Calculations on In2Au3Sb in C2/m with PBEsol yield a Sb-site bond length averaged over the 8 nearest neighbours of 2.942 Å.